Al3Nb12Ti (#47), Al_Nb^0 (site 4 of 5), relative to the pure elements, supercell of 32 atoms | r²SCAN | defect formation energy -0.16 eV
Pd3PtSe8 (#12), Se_i^0, relative to the pure elements, supercell of 36 atoms | LDA (remark: doubtful: it includes the strain energy of another functional's geometry) | defect formation energy 1.42 eV
Mo3Na2O16Te3 (#5), Li_i^0, relative to the pure elements, supercell of 24 atoms | r²SCAN | defect formation energy -1.57 eV
Sn2Si3 (Cm), neutral H interstitial, 30-atom cell, Si-rich | LDA (remark: doubtful: it includes the strain energy of another functional's geometry) | defect formation energy 0.78 eV
Ir4Mo5Pt2W (#25), W_Pt^0 (site 1 of 2), relative to the pure elements, supercell of 48 atoms | HSE (remark: doubtful: it includes the strain energy of another functional's geometry) | defect formation energy 1.67 eV
CdGa2O6Si (#164), Si_Ga^0, relative to the pure elements, supercell of 40 atoms | HSE (remark: doubtful: it includes the strain energy of another functional's geometry) | defect formation energy -1.05 eV
As3Ti4 (#220), V_Ti^0, 28-site supercell, μ_As at the As-rich limit | LDA (remark: doubtful: it includes the strain energy of another functional's geometry) | defect formation energy 0.15 eV
rock-salt AsIn, Ag_i^0, 32-site supercell, μ_In at the In-rich limit | GGA-PBEsol | defect formation energy 0.48 eV
BiIrY (#157), Y_i^0, relative to the pure elements, supercell of 27 atoms | HSE (remark: doubtful: it includes the strain energy of another functional's geometry) | defect formation energy 2.20 eV
As2HfMnO8 (#119), V_O^0 (2-fold site), relative to the pure elements, supercell of 36 atoms | r2SCAN+rVV10 (remark: not the ground state) | defect formation energy 2.69 eV
AlCa2Cu4Zn3 (#115), Cu_Zn^0 (5-fold site), relative to the pure elements, supercell of 30 atoms | GGA-PBEsol | defect formation energy 0.41 eV
W3MoS5Te3 (Pm), neutral Te vacancy (site 2 of 3), 24-atom cell, from the pure elements | TM (remark: doubtful: it includes the strain energy of another functional's geometry) | defect formation energy 2.45 eV
AlIn2La6 (#157), Al_In^0, relative to the pure elements, supercell of 27 atoms | r²SCAN | defect formation energy 0.55 eV
Ni2In2Bi (P3m1), neutral Ni interstitial, 30-atom cell, from the pure elements | AM05 (remark: doubtful: it includes the strain energy of another functional's geometry) | defect formation energy 0.49 eV
CdHgC4N4S4 (P1), neutral N vacancy, 28-atom cell, from the pure elements | LAK (remark: doubtful: it includes the strain energy of another functional's geometry) | defect formation energy 2.64 eV
Cs3RbBr4 (I4/mmm), neutral Br interstitial, 32-atom cell, from the pure elements | GGA-PBEsol | defect formation energy 0.73 eV
AlZn7 (#12), V_Zn^0 (next to 4 Al and 8 Zn), 32-site supercell, μ_Al at the Al-rich limit | r²SCAN (remark: doubtful) | defect formation energy 0.34 eV
Ni2O7PV (#8), neutral vanadium on the Ni site, relative to the pure elements, supercell of 33 atoms | r2SCAN+rVV10 | defect formation energy -3.09 eV
N2OZr6 (#58), V_O^0, relative to the pure elements, supercell of 36 atoms | SevenNet-0 (machine-learned potential) | defect formation energy 4.53 eV
S3SnSr (#63), S_i^0, relative to the pure elements, supercell of 30 atoms | HSE (remark: doubtful: it includes the strain energy of another functional's geometry) | defect formation energy 1.51 eV
MnZn4Zr (#216), O_i^0, relative to the pure elements, supercell of 24 atoms | GGA-PBEsol | defect formation energy -1.97 eV
AgAl3Ni2 (#123), N_i^0, relative to the pure elements, supercell of 24 atoms | HSE (remark: doubtful: it includes the strain energy of another functional's geometry) | defect formation energy 1.51 eV
Ag8Ga (I4/mmm), neutral H interstitial, 27-atom cell, Ga-rich | GGA-PBEsol | defect formation energy 0.53 eV
NiO4Te (#74), V_Ni^0, relative to the pure elements, supercell of 24 atoms | HSE (remark: not the ground state; doubtful: it includes the strain energy of another functional's geometry) | defect formation energy 5.00 eV